Computed values

1. elementary step *H2O + *O → 2 *OH over Mo(111): harmonic transition-state theory on RPBE//rev-vdW-DF2 log10 of the backward rate constant in s⁻¹ (300 °C, per site at unit coverages) 8.9